DFT results

formula & case & functional & remark & initial-state Ge 2p binding-energy shift from the perfect crystal (mean over 2 atoms 4.0 Å from the defect's centre, the 2nd highest in value of 3 sorts there) [eV] & initial-state Ge 2p binding-energy shift from the perfect crystal (mean over 2 atoms 4.0 Å from the defect's centre, the highest in value of 3 sorts there) [eV] & initial-state Ge 2p binding-energy shift from the perfect crystal (mean over 2 atoms 4.1 Å from the defect's centre, the lower in value of 2 sorts there) [eV] & initial-state Ge 2p binding-energy shift from the perfect crystal (one atom 4.1 Å from the defect's centre, the higher in value of 2 sorts there) [eV] \\
\hline
diamond-cubic Ge & Pd_{Ge} defect, at the measured lattice, charge -2 & r²SCAN & such values missed their lab check; the ground state's spin is unsure; one k-point can split like atoms by about 0.3 eV & -0.53 & -0.35 & -0.61 & -0.55 \\